CaAc4S7 (Cm, monoclinic)
functional: r2SCAN+rVV10
mean Bader basin volume (Ca): 13.7 Å³
mean Bader basin volume (Ac): 24.7 Å³
mean Bader basin volume (S): 32.6 Å³

CsSnSeS2 (P-1, triclinic)
functional: r2SCAN+rVV10
distance to the next valence band: 0.40 eV

Sc4Ni2PdCu (R-3m, rhombohedral)
functional: r²SCAN
mean Bader charge (Sc): 1.52 e
mean Bader charge (Ni): -1.48 e
mean Bader charge (Pd): -1.75 e
mean Bader charge (Cu): -1.36 e

BaSr2 (I4/mmm, tetragonal)
functional: r²SCAN
mean Bader basin volume (Ba): 53.5 Å³
mean Bader basin volume (Sr): 63.4 Å³

OsC6N4H8Cl4 (P-1, triclinic)
functional: r2SCAN+rVV10
nearest neighbours (N–H): 1.02 Å
nearest neighbours (C–H): 1.08 Å
nearest neighbours (C–N): 1.34 Å
nearest neighbours (Os–N): 2.04 Å
nearest neighbours (Os–Cl): 2.33 Å

BaLuCo4O7 (Pna21)
functional: r2SCAN+U
other spins edge below the valence band top: 0.07 eV
other spins edge above the conduction band bottom: 1.78 eV

Na4CuPoO6 (C2/c, monoclinic)
functional: r²SCAN
nearest neighbours (Cu–O): 1.98 Å
nearest neighbours (Po–O): 2.01 Å
nearest neighbours (Na–O): 2.23 Å

SrYb2O4 (Pnma, orthorhombic)
functional: r2SCAN shifted to the HSE06 gap
onset of direct absorption at 1 per μm: 4.71 eV
calculated onset above band gap: 0.17 eV
onset of direct absorption at 10 per μm: 4.93 eV
direct absorption at 589 nm: 0.00 per μm
efficiency of an ideal solar cell 0.5 μm thick by direct absorption: 0.0 %

V8Cr2Ir (C2/m, monoclinic)
functional: r²SCAN
plasma frequency: 4.41 eV
rms Fermi velocity: 3.34 ×10⁵ m/s
resistivity times mean free path: 9.49 ×10⁻¹⁶ Ω m²
lowest plasma frequency: 4.06 eV
highest plasma frequency: 4.78 eV
resistivity times mean free path along best axis: 8.23 ×10⁻¹⁶ Ω m²

YHPo (P-6m2, hexagonal)
functional: HSE
calculated band gap: 2.0 eV

Ca2Y2Rh3 (R-3m, rhombohedral)
functional: r²SCAN
mean Bader charge (Ca): 1.25 e
mean Bader charge (Y): 1.54 e
mean Bader charge (Rh): -1.86 e

Zr5Sb3S (P63/mcm, hexagonal)
functional: r²SCAN
reflectance (450 nm): 43 %
reflectance (550 nm): 52 %
reflectance (633 nm): 58 %
reflectance (650 nm): 59 %

EuRh2Ge2 (I4/mmm, tetragonal)
functional: r²SCAN
field gradient Vzz (Eu): -10.1 ×10²¹ V/m²
field gradient's asymmetry (Eu): 0.00
quadrupole coupling size (Eu): 222 MHz
highest NQR line (Eu): 66.5 MHz
field gradient Vzz (Rh): -0.96 ×10²¹ V/m²
field gradient's asymmetry (Rh): 0.00

RbFeNbTe3 (P21/m, monoclinic)
functional: r2SCAN+rVV10
magnetisation: 0.13 T
spin polarisation at Fermi level: 48 %

La5Co3 (P-1, triclinic)
functional: r²SCAN
elastic constant (C44): 13.5 GPa
elastic constant (C55): 14.1 GPa
elastic constant (C66): 9.5 GPa
elastic constant (C14): -0.9 GPa
elastic constant (C15): -0.1 GPa
elastic constant (C16): -2.6 GPa

DyCoSn2 (P-1, triclinic)
functional: r²SCAN
states at the Fermi level: 0.29 per eV per atom

Sr5Cu3 (I4/mcm, tetragonal)
functional: r²SCAN
electrons per atom (filled shells, Cu 3d): 9.9
band centre from the Fermi level (filled shells, Cu 3d): -2.76 eV

SrCu5Ge2 (Immm, orthorhombic)
functional: r²SCAN
volume: 16 Å³/atom

ζ-MnZn13
functional: r²SCAN
mean Bader basin volume (Mn): 14.5 Å³
mean Bader basin volume (Zn): 14.7 Å³

MgFeSiO4 (Pnma)
functional: r2SCAN+U
electron mass (along a): 0.53 m_e
electron mass (along b): 0.55 m_e
electron mass (along c): 0.56 m_e

TiTaMn2 (Fm-3m, cubic)
functional: r2SCAN + SOC
orbital moments (spins along a, Ti): -0.015 μB
orbital moments (spins along a, Ta): -0.020 μB
orbital moments (spins along a, Mn): 0.015 μB

K7BiO2 (Cmmm)
functional: r2SCAN+rVV10
mean Bader charge (K): 0.73 e
mean Bader charge (Bi): -2.04 e
mean Bader charge (O): -1.53 e

MnPtCuGa (F-43m, cubic)
functional: r²SCAN
bulk modulus: 156 GPa

Y2PdSn3 (Cm, monoclinic)
functional: r²SCAN
elastic constant (C11): 117 GPa
elastic constant (C12): 72.6 GPa
elastic constant (C13): 39.5 GPa
elastic constant (C22): 114 GPa
elastic constant (C23): 66.6 GPa
elastic constant (C33): 118 GPa

KNaAuSb (Amm2, orthorhombic)
functional: r2SCAN + SOC
valence spin splitting: 0.00 meV
valence spin splitting coefficient α: 0.06 eV Å
conduction spin splitting: 20 meV
conduction spin splitting coefficient α: 0.92 eV Å

MnPtZn (Imm2)
functional: r²SCAN
elastic constant (C11): 260 GPa
elastic constant (C12): 120 GPa
elastic constant (C13): 70.2 GPa
elastic constant (C22): 195 GPa
elastic constant (C23): 139 GPa
elastic constant (C33): 251 GPa

C10H6Br4Cl2CoN2 (P-4b2, tetragonal)
functional: r2SCAN+rVV10 shifted to the HSE06 gap
refractive index at 589 nm (across c): 1.94
refractive index at 589 nm (along c): 1.72

K2AuAt (P21/m, monoclinic)
functional: r2SCAN+rVV10
energy above hull: 45 meV/atom
density: 5.32 g/cm³
formation energy with spin-orbit coupling: -0.758 eV/atom

K2SrNpF8 (Pmmm, orthorhombic)
functional: r²SCAN
electron mass (along a): 28 m_e

Cs2AgYBr6 (Fm-3m, cubic)
functional: r2SCAN+rVV10
formation energy: -1.8 eV/atom

Ca3CuGe2 (Pnma)
functional: r²SCAN
electrons per atom (filled shells, Cu 3d): 9.8
band centre from the Fermi level (filled shells, Cu 3d): -2.99 eV
electrons per atom (filled shells, Ge 4s): 1.7
band centre from the Fermi level (filled shells, Ge 4s): -7.86 eV
electrons per atom (filled shells, Ge 4p): 4.1
band centre from the Fermi level (filled shells, Ge 4p): -1.43 eV

Mn3OF8 (P-1, triclinic)
functional: HSE
calculated band gap: 2.0 eV